The (11-20) surface of InAl2PSb2 [P3m1] (6.4 Å film) was studied in MS-B86bl, where its ionization potential (IP) equals 5.00 eV. Within BEEF-vdW, CuIn6Sb2 (10-10) [P-62m, #189] (6.8 Å thin film) is found to have an electron work function of 4.33 eV. Mg2Ga (10-10) [R32, #155] (7.7 Å thin film) was studied in DFT-PBEsol, where its electronic DOS in a window of about ±0.2 eV centered on the Fermi energy equals 0.378 states/eV per atom. Within DFT-HSE06, SrHOBr (010) [C2/m, #12] (8.5 Å thin film) is found to have a calculated bandgap of 5.40 eV. Nb4InTe4Se4 [F-43m] was studied in DFT-PBEsol, where its electronic DOS in a window of about ±0.4 eV centered on the Fermi energy equals 0.618 states/eV per atom. Within DFT-r2SCAN, the neutral Te_Y defect (next to 3 Se and 3 Te) in Y8ZnTe4Se3 [R-3m, #166] (pure-element reservoirs, 32-atom supercell) is found to have a defect formation energy of 2.18 eV. Within DFT-r2SCAN, B5P2AsSb2 (010) [Imm2, #44] (5.1 Å thin film) (remark: doubtful: the cells may differ in a second way, such as a distortion that only some of them made, so their differences needn't come from the stated change) is found to have a surface energy γ of 1.46 J/m2. The Y_Zr defect (6-fold site) in hexagonal ZrO (substitution level 1/18) was studied in DFT-HSE06, where its electronic DOS in a window of about ±0.4 eV centered on the Fermi energy equals 0.112 states/eV per atom. The neutral Rh_Sb defect in LaRhNiSnSb [P4/nmm, #129] (30 atoms per supercell) was studied in DFT-HSE06, where its electronic DOS in a window of about ±0.4 eV centered on the Fermi energy equals 0.494 states/eV per atom. Within DFT-PBEsol, the neutral Vac_Mo defect (14-fold site) in Mo2N [Pmmn, #59] (24 atoms per supercell) is found to have an electronic DOS in a window of about ±0.4 eV centered on the Fermi energy of 0.529 states/eV per atom. Within vdW-DF-cx, a (10-10) thin film of ScPtSn (thickness: approx. 8 Å) is found to have an electron work function of 4.81 eV. The Al_Si defect (site 2 of 2) in CaPd3Si2 [Imm2, #44] (substitution level 1/12) was studied in BEEF-vdW, where its electronic DOS in a window of about ±0.4 eV centered on the Fermi energy equals 0.366 states/eV per atom. Within LAK, a neutral Ru vacancy (13-fold site) in NbRu3Ge2 [P4/mmm] (24-atom cell, from the pure elements) (remark: doubtful: it includes the strain energy of another functional's geometry) is found to have a defect formation energy of 1.47 eV. Within DFT-HSE06, CaSnO3 (110) [Cmcm, #63] (9.0 Å thin film) is found to have a surface energy γ of 1.53 J/m2. Within EV93, the N_O defect (next to 1 Cd, 2 Mg and 1 Sn) in Mg3CdSn2O8 [Imm2, #44] (substitution level 1/16) is found to have a calculated highest occupied to lowest unoccupied eigenvalue gap of 0.457 eV. BaAgGa3 (100) [I4mm, #107] (9.0 Å thin film) was studied in HSEsol, where its calculated bandgap equals 0.00 eV. The neutral Vac_Al defect in MoCuAl2 [Cmmm, #65] (32 atoms per supercell) was studied in DFT-r2SCAN, where its mean outward relaxation of the nearest neighbours around the defect equals -0.054 Å and its maximum host-atom displacement equals 0.129 Å. Sn4BiTe5 (110) [I4/m, #87] (14.1 Å thin film) was studied in DFT-HSE06 (remark: doubtful), where its electronic DOS in a window of about ±0.2 eV centered on the Fermi energy equals 0.377 states/eV per atom. Within DFT-r2SCAN, Y11ScPd2Ni2 [P1, #1] (dopants close together) is found to have a pairwise interaction energy ΔE_int (positive = repulsive) of -0.072 eV. Within DFT-PBEsol, the Ta_Nb defect in YNb2Al4 [I4/mmm, #139] (substitution level 1/8) is found to have an electronic DOS in a window of about ±0.4 eV centered on the Fermi energy of 0.596 states/eV per atom. Within WC, the neutral Vac_Cd defect (site 2 of 8) in ordered CdSe0.625Te0.375 [P3m1, #156] (48 atoms per supercell) (remark: doubtful) is found to have a net μ_spin per cell of 0.396 μ_B and a largest atomic spin magnetic moment of 0.095 μ_B. The Cu_Ge defect in Sc3CoGa3Ge2 [P31m, #157] (substitution level 1/6) was studied in DFT (LDA) (remark: doubtful: it includes the strain energy of another functional's geometry), where its energy of substitution equals 0.71 eV. FeWO4Cl [P4/nmm, #129] was studied in optB88-vdW (remark: not the ground state), where its largest atomic spin magnetic moment equals 3.949 μ_B. Within SevenNet-0 (machine-learned potential), Mo4WAl [C2/m, #12] is found to have a GH of 24.40 GPa, a Hill-averaged Young's modulus of 70.60 GPa, a max. Γ phonon freq. (computed cell) of 265.6 1/cm, a mixing enthalpy with respect to C2/m Mo5Al and C2/m W5Al of -12.46 meV atom⁻¹, a Poisson's ratio (Voigt–Reuss–Hill average) of 0.447 and a longitudinal wave velocity of the polycrystalline aggregate of 4.938 km/s. The (100) surface of HfNbAg [P4/nmm] (5.1 Å film) was studied in r2SCAN+SOC, where its electronic DOS in a window of about ±0.2 eV centered on the Fermi energy equals 0.879 states/eV per atom. Within r2SCAN+SOC, Ta4W3 (010) [Cm, #8] (8.0 Å thin film) is found to have an electronic DOS in a window of about ±0.2 eV centered on the Fermi energy of 0.797 states/eV per atom. BaCoGa6 [P4/mmm] was studied in DFT (LDA), where its electronic DOS in a window of about ±0.4 eV centered on the Fermi energy equals 0.472 states/eV per atom. Within PET-MAD-S 1.6 (machine-learned potential), La4PtSeTe2 [Imma] is found to have a volume of 31.3 Å3/atom. Within OFR2, the (110) surface of Nb3Ni2 [I4/mmm] (9.0 Å film) is found to have an electron work function of 4.31 eV. W2Mo3S6Se4 [Cm, #8] was studied in r2SCAN+D3(BJ), where its Mo–neighbour distance averaged over the 6 closest atoms equals 2.465 Å. Within vdW-DF-cx, Rh5Pt (110) [P4/mmm, #123] (5.7 Å thin film) is found to have an electron work function of 4.97 eV. Within r2SCAN+rVV10, a neutral Ti-on-Co antisite (6-fold site) in Co2TiO4 [Imma] (28-atom cell, from the pure elements) (remark: not the ground state) is found to have a defect formation energy of -4.51 eV.